DFT results

Within DFT-r2SCAN, tetragonal CuNdOSe (102) (space group P4/nmm, tetragonal) (remark: 4f levels left out) is found to have a VBM depth below vacuum of 3.8 eV.